When the gas-phase reaction Co(MeCp)(chd) + NH3 → Co(NH2)(chd) + MeCpH (chd: 1,3-cyclohexadiene) is calculated with PBE0-D3(BJ) (remark: not checked against measurements; the products need a change of spin; the barrier from the reactants' complex may be much higher), the ΔH‡ (298 K), one step, relative to separated reactants is 174.9 kJ mol⁻¹ and the activation entropy ΔS‡ at 298 K and 1 bar, elementary step, referenced to the isolated reactants is -132 J/(mol K).
When the gas-phase ligand exchange Si(CH3)3(N(CH3)2) + Zn(C2H5)2 → Si(CH2CH3)(CH3)3 + Zn(N(CH3)2)(C2H5) is calculated with ωB97M-V//ωB97X-D3(BJ) (remark: not checked against measurements), the enthalpy of activation at 298 K (singlet pathway, from separated reactants) is 121.6 kJ mol⁻¹.
We ran PBE0-D3(BJ) on the gas-phase reaction Si(NHEt)(OMe)3 → SiH(OMe)3 + HN=CHMe (remark: not checked against measurements) and found that its ΔH^‡(298 K), single step is 307.0 kJ mol⁻¹ and its single-step entropy of the transition state relative to the reactants at 298 K and 1 bar is -17 J/(mol K).
When the gas-phase reaction CdMe2 + H2O → CdMe(OH) + CH4 is calculated with ωB97M-V//PBE0-D3(BJ) (remark: not checked against measurements; the barrier from the reactants' complex may be much higher), the ΔH‡ (298 K), one step, relative to separated reactants is 84.3 kJ mol⁻¹, the apparent Gibbs free energy barrier of the single step at 298 K and 1 bar, relative to infinitely separated reactants is 118 kJ mol⁻¹, the apparent Gibbs free energy barrier of the single step at 500 K and 1 bar, relative to infinitely separated reactants is 142 kJ mol⁻¹ and the apparent Gibbs free energy barrier of the single step at 700 K and 1 bar, relative to infinitely separated reactants is 165 kJ mol⁻¹.
We ran r2SCAN-D4//ωB97X-D3(BJ) on the gas-phase reaction MoH2Cp2 + cyclo[OSiH2OSiH2OSiH2] → MoH(OSiH2OSiH2OSiH3)Cp2 (second reactant: a molecular model of a siloxane ring of three Si; surface modeled: silica) (remark: not checked against measurements; part of the path wasn't followed, so the barrier may be higher) and found that its enthalpy of activation at 298 K (singlet pathway, from separated reactants) is 188.4 kJ mol⁻¹.
We ran ωB97M-V//PBE0-D3(BJ) on the gas-phase reaction SiMe(OMe)3 + NH3 → Si(NH2)(OMe)3 + CH4 (remark: not checked against measurements; the barrier from the reactants' complex may be much higher) and found that its ΔH‡ (298 K), one step, relative to separated reactants is 204.7 kJ mol⁻¹, its apparent Gibbs free energy barrier of the single step at 298 K and 1 bar, relative to infinitely separated reactants is 257 kJ mol⁻¹, its apparent Gibbs free energy barrier of the single step at 500 K and 1 bar, relative to infinitely separated reactants is 291 kJ mol⁻¹ and its apparent Gibbs free energy barrier of the single step at 700 K and 1 bar, relative to infinitely separated reactants is 323 kJ mol⁻¹.
When the gas-phase reaction Ru(C2H5)Cp(CO) + Si(OH)(OSiH3)3 → RuH(OSi(OSiH3)3)(C2H5)Cp(CO) (second reactant: a molecular model of a lone silanol; surface modeled: silica) is calculated with ωB97M-V//ωB97X-D3(BJ) (remark: not checked against measurements), the enthalpy of activation at 298 K (singlet pathway, from separated reactants) is 65.4 kJ mol⁻¹.
We ran PBE0-D3(BJ) on the gas-phase reaction VO(OiPr)3 → VO(OH)(OiPr)2 + propene (remark: not checked against measurements) and found that its ΔH^‡(298 K), single step is 233.5 kJ mol⁻¹ and its single-step entropy of the transition state relative to the reactants at 298 K and 1 bar is 23 J/(mol K).
We ran ωB97M-V//PBE0-D3(BJ) in PySCF on the gas-phase reaction Ti(OMe)4 + H2O → Ti(OH)(OMe)3 + MeOH (remark: not checked against measurements; the saddle lies below the separated products; the barrier from the reactants' complex may be much higher) and found that its ΔH‡ (298 K), one step, relative to separated reactants is 7.2 kJ mol⁻¹.
We ran r2SCAN-D4//PBE0-D3(BJ) on the gas-phase reaction Hf(NHMe)(NMe2)3 → HfH(NMe2)3 + HN=CH2 (remark: not checked against measurements; the saddle lies below the separated products) and found that its ΔH^‡(298 K), single step is 181.5 kJ mol⁻¹.
When the reaction of RuF5 with N2H4 to form Ru(NH2NH)F4 and HF in the gas phase is calculated with PW6B95-D3(BJ)//ωB97X-D3(BJ) (remark: the same calculation in ωB97M-V missed its lab check on activation energies), the ΔH‡(298 K) from separated reactants on the quartet surface is -107.4 kJ mol⁻¹.
We ran ωB97M(2)//PBE0-D3(BJ) on the gas-phase reaction AlH2(EtCp) → AlH2(CH3) + cyclo[C(CH2)CHCHCHCH] (remark: the same calculation in ωB97M-V missed its lab check on main-group barriers; a bond opens before this saddle, over an unknown barrier) and found that its ΔH‡_298 (single step) is 211.7 kJ mol⁻¹.
When the gas-phase reaction SiH3(OCH2CF3) → SiH2 + CF3CH2OH is calculated with ωB97M-V//PBE0-D3(BJ) (remark: not checked against measurements), the ΔH^‡(298 K), single step is 321.5 kJ mol⁻¹, the ΔG‡ (298 K, 1 bar), one step is 321 kJ mol⁻¹, the ΔG‡ (500 K, 1 bar), one step is 320 kJ mol⁻¹ and the ΔG‡ (700 K, 1 bar), one step is 319 kJ mol⁻¹.
We ran r2SCAN-D4//ωB97X-D3(BJ) on the gas-phase reaction Al(CH3)3 + Si(OH)(OSiH3)3 → Al(OSi(OSiH3)3)(CH3)2 + CH4 (second reactant: a molecular model of a lone silanol; surface modeled: silica) (remark: not checked against measurements) and found that its enthalpy of activation at 298 K (singlet pathway, from separated reactants) is -45.2 kJ mol⁻¹.
When the gas-phase reaction Se(tBu)2 → SeH(tBu) + Me2C=CH2 is calculated with CCSD(T)//PBE0-D3(BJ) (remark: not checked against measurements), the ΔH^‡(298 K), single step is 218.9 kJ mol⁻¹.
When the gas-phase oxidative addition Rh(hfac)(CO) + NH3 → RhH(hfac)(NH2)(CO) (hfac: hexafluoroacetylacetonate) is calculated with ωB97M-V//ωB97X-D3(BJ) (remark: this method missed its lab check on activation energies), the enthalpy of activation at 298 K (singlet pathway, from separated reactants) is -1.5 kJ mol⁻¹.